* BiAlS2 in P2/c: r2SCAN shear modulus 26 GPa, Young's modulus 70 GPa
* BiBaNa in P-62m, (11-21) slab: r2SCAN surface energy 0.50 J/m²
* Ga2CuAsS2 in I-4m2: HSE06, with r²SCAN's spin-orbit correction calculated band gap in the cell 1.20 eV
* sodium cuprate(III) in Cmcm: r²SCAN+U bulk modulus 56 GPa
* RuV2B2 in P4/mbm: r2SCAN (remark: the magnetic order is undecided) largest atomic moment 0.25 μB, magnetisation 0.16 T, size of the spin polarisation at Fermi level 5 %, lead of parallel spins over the best other order 1 meV per magnetic atom
* ZnInAsSe in P-4m2, (001) surface: r²SCAN+rVV10 (remark: may be polar) surface energy 1.46 J/m²
* CuSc3O in Cmcm: r2SCAN bulk modulus 107 GPa
* CdSbP in I212121, (112) slab: r2SCAN (remark: perhaps lowered by a distortion) surface energy 0.50 J/m²
* tristrontium silicate in I4/mcm: HSE06 calculated least direct gap 5.59 eV
* Zn4CdS5 in P3m1, (11-20) slab: r2SCAN ionization energy 6.27 eV
* CsCl-type RhMn: r2SCAN formation energy -0.42 eV per atom
* NiCo5 in P-62m: PBEsol+DMFT at 600 K with a fixed double counting magnetic ions' share of the states at the poorer edge of the gap by DMFT, taken as 0 if there is no gap or a wide band sets it 0.00 %, mean lasting moment of the Co atoms by DMFT 0.76 μB